Within binary-encounter-Bethe (BEB) theory on Hartree-Fock orbitals with an ωB97M-V threshold, gaseous HfBr(NMe2)3 (name: bromotris(dimethylamido)hafnium) (remark: not checked against measurements; Hartree-Fock's electronic state may differ from DFT's) is found to have a total electron-impact ionization cross section at 70 eV of 31.7 Å², a total electron-impact ionization cross section at 100 eV of 30.7 Å², a total electron-impact ionization cross section at 200 eV of 24.3 Å², a total electron-impact ionization cross section at 500 eV of 14.2 Å² and a total electron-impact ionization cross section at 1000 eV of 8.57 Å².
Within binary-encounter-Bethe (BEB) theory on Hartree-Fock orbitals with an ωB97M-V threshold, gaseous CClBr (name: bromochloromethylene) (remark: not checked against measurements) is found to have a total electron-impact ionization cross section at 70 eV of 8.67 Å², a total electron-impact ionization cross section at 100 eV of 8.28 Å², a total electron-impact ionization cross section at 200 eV of 6.38 Å², a total electron-impact ionization cross section at 500 eV of 3.64 Å² and a total electron-impact ionization cross section at 1000 eV of 2.18 Å².
gaseous InCl(OMe) (name: chloro(methoxo)indium) was studied in binary-encounter-Bethe (BEB) theory on Hartree-Fock orbitals with an ωB97M-V threshold (remark: not checked against measurements), where its total electron-impact ionization cross section at 70 eV equals 11.2 Å², its total electron-impact ionization cross section at 100 eV equals 11.1 Å², its total electron-impact ionization cross section at 200 eV equals 9.09 Å², its total electron-impact ionization cross section at 500 eV equals 5.54 Å² and its total electron-impact ionization cross section at 1000 eV equals 3.43 Å².
Within binary-encounter-Bethe (BEB) theory on Hartree-Fock orbitals with an ωB97M-V threshold, gaseous As2H4 (name: diarsane) (remark: not checked against measurements) is found to have a total electron-impact ionization cross section at 70 eV of 9.61 Å², a total electron-impact ionization cross section at 100 eV of 8.79 Å², a total electron-impact ionization cross section at 200 eV of 6.37 Å², a total electron-impact ionization cross section at 500 eV of 3.48 Å² and a total electron-impact ionization cross section at 1000 eV of 2.05 Å².
Within binary-encounter-Bethe (BEB) theory on Hartree-Fock orbitals with an ωB97M-V threshold, gaseous CuEt (name: ethylcopper) (remark: not checked against measurements; Hartree-Fock's electronic state may differ from DFT's) is found to have a total electron-impact ionization cross section at 70 eV of 8.59 Å², a total electron-impact ionization cross section at 100 eV of 8.71 Å², a total electron-impact ionization cross section at 200 eV of 7.60 Å², a total electron-impact ionization cross section at 500 eV of 4.98 Å² and a total electron-impact ionization cross section at 1000 eV of 3.20 Å².
gaseous ZnEt(OMe) (name: ethyl(methoxo)zinc) was studied in binary-encounter-Bethe (BEB) theory on Hartree-Fock orbitals with an ωB97M-V threshold (remark: not checked against measurements), where its total electron-impact ionization cross section at 70 eV equals 12.6 Å², its total electron-impact ionization cross section at 100 eV equals 12.6 Å², its total electron-impact ionization cross section at 200 eV equals 10.5 Å², its total electron-impact ionization cross section at 500 eV equals 6.54 Å² and its total electron-impact ionization cross section at 1000 eV equals 4.10 Å².
Within binary-encounter-Bethe (BEB) theory on Hartree-Fock orbitals with an ωB97M-V threshold, gaseous Mo(OAc)3 (name: tris(acetato)molybdenum) (remark: not checked against measurements; Hartree-Fock's electronic state may differ from DFT's) is found to have a total electron-impact ionization cross section at 70 eV of 23.4 Å², a total electron-impact ionization cross section at 100 eV of 23.9 Å², a total electron-impact ionization cross section at 200 eV of 20.4 Å², a total electron-impact ionization cross section at 500 eV of 12.7 Å² and a total electron-impact ionization cross section at 1000 eV of 7.85 Å².
gaseous TiF2(NH2) (name: amidodifluorotitanium) was studied in binary-encounter-Bethe (BEB) theory on Hartree-Fock orbitals with an ωB97M-V threshold (remark: not checked against measurements; Hartree-Fock's electronic state may differ from DFT's), where its total electron-impact ionization cross section at 70 eV equals 7.15 Å², its total electron-impact ionization cross section at 100 eV equals 7.45 Å², its total electron-impact ionization cross section at 200 eV equals 6.58 Å², its total electron-impact ionization cross section at 500 eV equals 4.24 Å² and its total electron-impact ionization cross section at 1000 eV equals 2.67 Å².
gaseous RuI2(CO)2 (name: dicarbonyldiiodoruthenium) was studied in binary-encounter-Bethe (BEB) theory on Hartree-Fock orbitals with an ωB97M-V threshold (remark: not checked against measurements; Hartree-Fock's electronic state may differ from DFT's), where its total electron-impact ionization cross section at 70 eV equals 19.4 Å², its total electron-impact ionization cross section at 100 eV equals 18.5 Å², its total electron-impact ionization cross section at 200 eV equals 14.5 Å², its total electron-impact ionization cross section at 500 eV equals 8.50 Å² and its total electron-impact ionization cross section at 1000 eV equals 5.16 Å².
Within binary-encounter-Bethe (BEB) theory on Hartree-Fock orbitals with an ωB97M-V threshold, gaseous Ni(CO)2(PF3) (name: dicarbonyl(trifluorophosphine)nickel) (remark: not checked against measurements; its ionization threshold is unsure; Hartree-Fock's electronic state may differ from DFT's) is found to have a total electron-impact ionization cross section at 70 eV of 11.9 Å², a total electron-impact ionization cross section at 100 eV of 12.9 Å², a total electron-impact ionization cross section at 200 eV of 12.0 Å², a total electron-impact ionization cross section at 500 eV of 8.17 Å² and a total electron-impact ionization cross section at 1000 eV of 5.28 Å².
Within binary-encounter-Bethe (BEB) theory on Hartree-Fock orbitals with an ωB97M-V threshold, gaseous CuCl(NMe3) (name: chloro(trimethylamine)copper) (remark: not checked against measurements; its ionization threshold is unsure; Hartree-Fock's electronic state may differ from DFT's) is found to have a total electron-impact ionization cross section at 70 eV of 16.1 Å², a total electron-impact ionization cross section at 100 eV of 16.1 Å², a total electron-impact ionization cross section at 200 eV of 13.6 Å², a total electron-impact ionization cross section at 500 eV of 8.50 Å² and a total electron-impact ionization cross section at 1000 eV of 5.33 Å².
Within binary-encounter-Bethe (BEB) theory on Hartree-Fock orbitals with an ωB97M-V threshold, gaseous AsH2(OtBu) (name: (tert-butoxy)arsine) (remark: not checked against measurements) is found to have a total electron-impact ionization cross section at 70 eV of 16.0 Å², a total electron-impact ionization cross section at 100 eV of 15.6 Å², a total electron-impact ionization cross section at 200 eV of 12.4 Å², a total electron-impact ionization cross section at 500 eV of 7.27 Å² and a total electron-impact ionization cross section at 1000 eV of 4.40 Å².
gaseous SbH2Me (name: dihydrido(methyl)antimony) was studied in binary-encounter-Bethe (BEB) theory on Hartree-Fock orbitals with an ωB97M-V threshold (remark: not checked against measurements), where its total electron-impact ionization cross section at 70 eV equals 8.49 Å², its total electron-impact ionization cross section at 100 eV equals 7.88 Å², its total electron-impact ionization cross section at 200 eV equals 5.83 Å², its total electron-impact ionization cross section at 500 eV equals 3.24 Å² and its total electron-impact ionization cross section at 1000 eV equals 1.92 Å².
gaseous TeEtCl (name: chloro(ethyl)tellurium) was studied in binary-encounter-Bethe (BEB) theory on Hartree-Fock orbitals with an ωB97M-V threshold (remark: not checked against measurements), where its total electron-impact ionization cross section at 70 eV equals 13.7 Å², its total electron-impact ionization cross section at 100 eV equals 12.9 Å², its total electron-impact ionization cross section at 200 eV equals 9.78 Å², its total electron-impact ionization cross section at 500 eV equals 5.54 Å² and its total electron-impact ionization cross section at 1000 eV equals 3.31 Å².
gaseous InCl(OH2) (name: aquachloroindium) was studied in binary-encounter-Bethe (BEB) theory on Hartree-Fock orbitals with an ωB97M-V threshold (remark: not checked against measurements), where its total electron-impact ionization cross section at 70 eV equals 9.73 Å², its total electron-impact ionization cross section at 100 eV equals 9.48 Å², its total electron-impact ionization cross section at 200 eV equals 7.69 Å², its total electron-impact ionization cross section at 500 eV equals 4.67 Å² and its total electron-impact ionization cross section at 1000 eV equals 2.89 Å².
gaseous FeO (name: iron monoxide) was studied in binary-encounter-Bethe (BEB) theory on Hartree-Fock orbitals with an ωB97M-V threshold (remark: not checked against measurements; its ionization threshold is unsure; Hartree-Fock's electronic state may differ from DFT's), where its total electron-impact ionization cross section at 70 eV equals 4.53 Å², its total electron-impact ionization cross section at 100 eV equals 4.58 Å², its total electron-impact ionization cross section at 200 eV equals 4.00 Å², its total electron-impact ionization cross section at 500 eV equals 2.64 Å² and its total electron-impact ionization cross section at 1000 eV equals 1.69 Å².
gaseous SnEt3Cl (name: chlorotriethyltin) was studied in binary-encounter-Bethe (BEB) theory on Hartree-Fock orbitals with an ωB97M-V threshold (remark: not checked against measurements), where its total electron-impact ionization cross section at 70 eV equals 23.7 Å², its total electron-impact ionization cross section at 100 eV equals 22.8 Å², its total electron-impact ionization cross section at 200 eV equals 17.7 Å², its total electron-impact ionization cross section at 500 eV equals 10.2 Å² and its total electron-impact ionization cross section at 1000 eV equals 6.11 Å².
Within binary-encounter-Bethe (BEB) theory on Hartree-Fock orbitals with an ωB97M-V threshold, gaseous HfFCl (name: chlorofluorohafnium) (remark: not checked against measurements; Hartree-Fock's electronic state may differ from DFT's) is found to have a total electron-impact ionization cross section at 70 eV of 8.50 Å², a total electron-impact ionization cross section at 100 eV of 8.24 Å², a total electron-impact ionization cross section at 200 eV of 6.57 Å², a total electron-impact ionization cross section at 500 eV of 3.92 Å² and a total electron-impact ionization cross section at 1000 eV of 2.39 Å².
Within binary-encounter-Bethe (BEB) theory on Hartree-Fock orbitals with an ωB97M-V threshold, gaseous Si(NEt2)(OMe)3 (name: (diethylamino)trimethoxysilane) (remark: not checked against measurements) is found to have a total electron-impact ionization cross section at 70 eV of 27.2 Å², a total electron-impact ionization cross section at 100 eV of 27.1 Å², a total electron-impact ionization cross section at 200 eV of 22.1 Å², a total electron-impact ionization cross section at 500 eV of 13.3 Å² and a total electron-impact ionization cross section at 1000 eV of 8.10 Å².
Within binary-encounter-Bethe (BEB) theory on Hartree-Fock orbitals with an ωB97M-V threshold, gaseous WI5 (name: tungsten pentaiodide) (remark: not checked against measurements; its ionization threshold is unsure; Hartree-Fock's electronic state may differ from DFT's) is found to have a total electron-impact ionization cross section at 70 eV of 29.1 Å², a total electron-impact ionization cross section at 100 eV of 26.7 Å², a total electron-impact ionization cross section at 200 eV of 19.5 Å², a total electron-impact ionization cross section at 500 eV of 10.8 Å² and a total electron-impact ionization cross section at 1000 eV of 6.36 Å².
Within binary-encounter-Bethe (BEB) theory on Hartree-Fock orbitals with an ωB97M-V threshold, gaseous Ga(allyl)3 (name: tris(allyl)gallium) (remark: not checked against measurements) is found to have a total electron-impact ionization cross section at 70 eV of 25.2 Å², a total electron-impact ionization cross section at 100 eV of 24.4 Å², a total electron-impact ionization cross section at 200 eV of 19.4 Å², a total electron-impact ionization cross section at 500 eV of 11.5 Å² and a total electron-impact ionization cross section at 1000 eV of 7.04 Å².